Computed values

crystal & space group & functional & alloy formation enthalpy from the Pm3̄m parent compounds Ca₃PbO and Ca₃SnO [meV atom⁻¹] \\
\hline
Ca₆SnPbO₂ & Fm3̄m & GGA-PBE & 0.320 \\